{"compound": "MoSSe", "system": "free-standing 2D crystal, 2L, θ = 0°, Se-over-hollow registry", "method": "HSE", "theoretical E_g^dir [eV]": 1.583}
{"compound": "GaS", "system": "free-standing 2D crystal, bilayer, 180° twist, S on top of Ga", "method": "DFT-LDA", "theoretical E_gap [eV]": 1.98}